DFT results

Q: What does r²SCAN+rVV10 give for the band of the symmetric N-C stretch of CH3 bonded to N (mixed with the rock of CH3 bonded to N; Si-N stretch of N bonded to two C and Si; the higher in wavenumber of 2 such; one mode per cell) at the reacting site after the step O-H* + SiMe2(NMe2)2 → O-SiMe(NMe2)2* + CH4 on amorphous SiO2 with a surface OH density of 4.1 nm⁻² (1.5 nm² supercell) (remark: one small patch, and a learned potential made the glass; the product may have lower forms)?
A: The avg. bond length (stretching bonds) is 1.452 Å, the Cartesian interatomic force constant along the bond is 20.9 eV/Å² and the relative weight of the specified vibration in the band is 44 %.